the reaction SiHOH* → SiOH* + H* on Mo(111) was studied in harmonic transition-state theory on RPBE//rev-vdW-DF2, where its 200 °C forward rate constant, log10(k/s⁻¹) equals 11.9, its 300 °C forward rate constant, log10(k/s⁻¹) equals 12.1, its 400 °C forward rate constant, log10(k/s⁻¹) equals 12.3 and its log10 of the reverse reaction rate per site in s⁻¹ at unit coverages and 300 °C equals 9.2.